We ran RPA@r2SCAN on ordered Pt3Al0.5In0.5 [P4/mmm] (P4/mmm chemical order, 33% hetero-pairs) and found that its configurational energy (Fm-3m ordering taken as zero) is -20.24 meV per atom.